First-principles data

Q: What does r2SCAN ΔSCF on r2SCAN+rVV10 geometries give for a surface O atom (bonded to H and 3 Hf; 2.5 Å below the adsorbate-free surface's top heavy atom) beside intact adsorbed SiMe2Cl2 on amorphous HfO2 surface with OH at an areal density of 6.7 nm⁻² (coverage 0.84 per nm²) (remark: its lab check passed, but had no case like this; one small patch, and a learned potential made the glass; at best metastable, as a reacted form is lower; a bond of the surface opens)?
A: The EB(O 1s) (adsorbate-free surface E_vac = 0, calibrated to one experimental line) is 536.99 eV, the O 1s relative binding energy (substrate line set to zero) is 2.64 eV, the initial-state term of ΔEB(O 1s) relative to the substrate line is 1.72 eV and the screening component of the substrate-referenced oxygen 1s binding-energy shift is 0.92 eV.